Computed values

Crystal & Case & Theory & Remark & Result \\
\hline
a 5-layer stack of MoSe2 in AbA BcB AbA BcB CaC stacking & sites lettered from the bottom, anions in capitals & HSE06 on r2SCAN+rVV10 geometries & not checked against measurements & calculated energy band gap 1.51 eV \\
wurtzite AlN co-doped with Mg (16.7% of cation sites) and Zr (16.7% of cation sites) & (0001) film at +1% biaxial strain, one quasi-random Al32Mg8Zr8N48 cell, uniform polarization reversal through the layered hexagonal structure & HSE06 on r2SCAN+rVV10 geometries & - & calculated energy band gap (at the transition state) 1.66 eV \\
monolayer HfSe2 on a polar monolayer of α-In2Se3-type Al2Se3 & 1×1 on 1×1 cells, the polar layer strained to fit, the polar layer's dipole away from HfSe2, which lies on its sixfold side & HSE06 on r2SCAN+rVV10 geometries & not checked against measurements & calculated energy band gap 1.24 eV \\
PtSSe(Se-Pt-S)/PtSe2 in AbC BcA stacking, PtSSe on top and its atoms listed from the bottom & sites lettered from the bottom, anions in capitals, strained to a common lattice & HSE06 on r2SCAN+rVV10 geometries & not checked against measurements & calculated energy band gap 1.56 eV \\
HfO2 (polar orthorhombic Pca2₁) doped with In on 6.25% of the cation sublattice and charge-balanced by vacancies on 1.56% of O sites & (111) film at +2% biaxial strain, one quasi-random Hf30In2O63 cell, uniform polarization reversal through the tetragonal structure & HSE06 on r2SCAN+rVV10 geometries & the tetragonal structure is distorted & calculated energy band gap (at the transition state) 5.11 eV \\
polar orthorhombic (Pca21) ZrO2 with N on 3.12% of the anion sites and compensating vacancies on 1.56% of the O sites & (001) film at 0% biaxial strain, Zr32O61N2 cell, uniform polarization reversal with oxygen crossing the cation planes, through Pbcm & HSE06 on r2SCAN+rVV10 geometries & - & calculated energy band gap (at the transition state) 4.04 eV \\
antipolar orthorhombic (Pbca) Hf0.5Zr0.5O2 doped with 12.5 cat.% Ce & clamped to the polar phase's (111) plane at -2% biaxial strain, in its own lowest orientation, one quasi-random Hf14Zr14Ce4O64 cell & HSE06 on r2SCAN+rVV10 geometries & not checked against measurements & calculated energy band gap (counting any defect levels) 4.09 eV \\
La/Cl co-substituted tetragonal Hf0.5Zr0.5O2 of space group P42/nmc, with La on 6.25% of cation sites and Cl on 3.12% of anion sites & stress-free, one quasi-random Hf15Zr15La2O62Cl2 cell & DFT-PBEsol & not checked against measurements; the tetragonal cell is distorted, and is tetragonal only on average & calculated energy band gap (counting any defect levels) 3.82 eV \\
polar orthorhombic (Pca21) HfO2 with La on 6.25% of the cation sites and P on 6.25% of the cation sites & stress-free, one quasi-random Hf28La2P2O64 cell, uniform polarization reversal through the tetragonal structure & HSE06 on r2SCAN+rVV10 geometries & the polar phase is strongly distorted; the tetragonal structure is no minimum here, so the path may pass by others & calculated energy band gap (at the transition state) 5.82 eV \\
perovskite CaTiO3 with 1 substitutional Sc_Ti and 1 interstitial H in 8 formula units & lowest arrangement found, stress-free, space group P1 & HSE06 on r2SCAN+rVV10 geometries & not checked against measurements & calculated energy band gap 3.94 eV \\
a parallel bilayer of WSi2N4 in AbBcBbA BcCaCcB stacking & at +4% biaxial strain, sites lettered from the bottom, anions in capitals & rev-vdW-DF2 with spin-orbit coupling & not checked against measurements & calculated energy band gap 0.96 eV \\
wurtzite ZnO with Al on 4.17% of the cation sites and compensating vacancies on 2.08% of the cation sites & stress-free, one quasi-random Zn45Al2O48 cell & r2SCAN+rVV10 & the same calculation in HSE06 missed its lab check & calculated energy band gap (counting any defect levels) 1.02 eV \\
non-polar orthorhombic (Pbcn) HfO2 with Y on 6.25% of the cation sites and W on 3.12% of the cation sites & stress-free, one quasi-random Hf29Y2WO64 cell & HSE06 on r2SCAN+rVV10 geometries & not checked against measurements & calculated energy band gap (counting any defect levels) 4.53 eV \\
bilayer of BiTeBr (Br-Bi-Te from the bottom) on BiTeBr (Te-Bi-Br from the bottom) in AbC BcA stacking & sites lettered from the bottom, anions in capitals & HSE06 on r2SCAN+rVV10 geometries & not checked against measurements & calculated energy band gap 2.13 eV \\
wurtzite GaN co-doped with Be (12.5% of cation sites) and Ge (12.5% of cation sites) & stress-free, one quasi-random Ga36Be6Ge6N48 cell, uniform polarization reversal through the layered hexagonal structure & HSE06 on r2SCAN+rVV10 geometries & - & calculated energy band gap (at the transition state) 2.20 eV \\
monolayer AlS (GaSe type) on monolayer HfS2, parallel-stacked, AbC BccB & sites lettered from the bottom, anions in capitals, strained to a common lattice & optB86b-vdW & not checked against measurements & calculated energy band gap 0.97 eV \\